TM run on PtCoLaAs₂ (No. 119) finished: net magnetic moment μ = 0.3 μB/atom
r2SCAN+rVV10 run on Nb4Rh4SbAs3 (P-43m) finished: E_form = -0.4 eV/atom